CaCuScTe₃ in Pnma, #62; r²SCAN+rVV10; hole effective mass along [010] 0.20 m_0; m*h,∥c 1.1 m_0; hole eff. mass (a direction) 2.3 m_0
CsCaPmCl₆ in P3̄1c, #163; r²SCAN+rVV10; in-plane (ab) hole effective mass 6.5 m_0; m*h,∥c 5.6 m_0
KPO3NH3 in P21/c; r2SCAN meta-GGA; effective hole mass along a direction 11° from the a axis 30 m_0
Li2CaNpTe4 in P2/m; r²SCAN+rVV10; hole mass along an axis tilted 11° from [101] 0.62 m_0; hole effective mass along [010] 1.3 m_0; hole mass along an axis tilted 9° from [101̄] 3.9 m_0
Mn₃Cr₂Nb(PO₄)₆ in P1, #1; r²SCAN+U; effective hole mass along a direction 9° from the a axis 12 m_0; hole effective mass mh* at 15° from the b* axis 23 m_0; hole mass along an axis tilted 23° from [11̄1̄] 28 m_0
Li2Mn3TeO8 in C2/c; r²SCAN+U; hole effective mass along [010] 2.7 m_0; effective hole mass along a direction 2° from the a axis 14 m_0
Ca₃Mn₃N₅ in P1̄, #2; r2SCAN meta-GGA; hole mass along an axis tilted 17° from [011] 3.3 m_0; hole mass along an axis tilted 10° from [011̄] 5.0 m_0; effective hole mass along a direction 2° from the a axis 5.4 m_0
CoCO3 in Cmcm; r²SCAN+U; m*h,∥c 6.3 m_0; hole eff. mass (a direction) 6.4 m_0; hole effective mass along [010] 20 m_0
Mg₂UMoO₆ in R3, #146; r²SCAN+U; in-plane (ab) hole effective mass 8.0 m_0; m*h,∥c 6.2 m_0
LiTlThCl₆ in P3̄1c, #163; r²SCAN+rVV10; in-plane (ab) hole effective mass 1.1 m_0; m*h,∥c 0.72 m_0
Cu₂UO₂(PO₄)₂ in C2/m, #12; r2SCAN meta-GGA; mh* (8° from c) 5.2 m_0; hole effective mass along [010] 6.9 m_0; effective mass of holes at 8° to the bc-plane normal 15 m_0
LiFe(SeO₄)Cl in P2₁/m, #11; r²SCAN+U; hole eff. mass (a direction) 27 m_0
CaMnSe₂ in P3̄m1, #164; r2SCAN meta-GGA; in-plane (ab) hole effective mass 0.85 m_0; m*h,∥c 1.5 m_0
Li₃Tb₂ErSe₆ in C2/m, #12; r2SCAN meta-GGA; hole effective mass mh* normal to the (001) plane 0.35 m_0; hole eff. mass (a direction) 1.9 m_0; hole effective mass along [010] 1.9 m_0
GaCl₂ in Pnna, #52; r²SCAN+rVV10; m*h,∥c 1.3 m_0; hole eff. mass (a direction) 3.9 m_0; hole effective mass along [010] 12 m_0
K2BeSe2 in Ibam; r²SCAN+rVV10; m*h,∥c 0.86 m_0; hole effective mass along [010] 2.9 m_0; hole eff. mass (a direction) 12 m_0
wurtz-stannite Ag₂CdSiS₄; r2SCAN meta-GGA; hole eff. mass (a direction) 0.54 m_0; hole effective mass along [010] 1.5 m_0; m*h,∥c 2.5 m_0
CaNbSbO₆ in P3̄1c, #163; r2SCAN meta-GGA; in-plane (ab) hole effective mass 8.2 m_0; m*h,∥c 5.4 m_0
SnGeSe₄ in P4̄2c, #112; r²SCAN+rVV10; in-plane (ab) hole effective mass 1.8 m_0; m*h,∥c 0.73 m_0
Co₃O₂F₄ in P2₁/c, #14; r²SCAN+U; mh* (3° from c) 7.0 m_0; hole effective mass along [010] 13 m_0; effective mass of holes at 3° to the bc-plane normal 19 m_0
Ba2BiO4 in C2; r2SCAN meta-GGA; m*h,∥c 0.56 m_0; hole effective mass along [010] 0.57 m_0
Cs₂PdI₂Cl₂ in Cmmm, #65; r²SCAN+rVV10; m*h,∥c 1.3 m_0; hole eff. mass (a direction) 2.0 m_0; hole effective mass along [010] 7.8 m_0
Ag₂GaAsSe₄ in I4̄, #82; r²SCAN+rVV10; in-plane (ab) hole effective mass 0.66 m_0; m*h,∥c 1.1 m_0
Li3In2(PO4)3 in R-3; r2SCAN meta-GGA; in-plane (ab) hole effective mass 12 m_0; m*h,∥c 7.7 m_0
BiCo₃O₈ in C2/m, #12; r²SCAN+U; effective mass of holes normal to the (100) plane 2.1 m_0; m*h,∥c 2.7 m_0; hole effective mass along [010] 4.0 m_0
LiCaBiCl₆ in P3̄1c, #163; r²SCAN+rVV10; in-plane (ab) hole effective mass 7.0 m_0; m*h,∥c 10 m_0
K₂CuCdF₆ in P4/mmm, #123; r2SCAN meta-GGA; in-plane (ab) hole effective mass 6.3 m_0; m*h,∥c 0.95 m_0
K₃IBr₂ in P3̄m1, #164; r²SCAN+rVV10; in-plane (ab) hole effective mass 1.9 m_0
Rb₂HfH₆ in Ama2, #40; r2SCAN meta-GGA; hole eff. mass (a direction) 1.0 m_0; hole effective mass along [010] 1.3 m_0; m*h,∥c 3.8 m_0
CsLiCeTe₃ in P2₁/m, #11; r²SCAN+rVV10; hole effective mass along [010] 2.3 m_0; [101] hole mass 2.6 m_0; hole mass along an axis tilted 6° from [101̄] 17 m_0
CsNa₂Cd₂F₇ in I4/mmm, #139; r2SCAN meta-GGA; in-plane (ab) hole effective mass 0.77 m_0
CuGa(SO₄)₂ in C2/m, #12; r2SCAN meta-GGA; hole effective mass along [010] 6.8 m_0; [101] hole mass 22 m_0; hole mass along an axis tilted 6° from [101̄] 46 m_0